Simulation summary

m-ZrO₂, Hᵢ–La_Zr complex, charge -1, spin 1/2, about C1 symmetry, nucleus: Zr with 7 O at 2.14 to 2.23 Å and 1 H at 2.37 Å, with the most spin by HSE06 (remark: not checked against measurements; this charge is never the stable one) → quadrupole interaction constant eQV_zz/h for zirconium-91 -21.3 MHz, quadrupole asymmetry parameter 0.39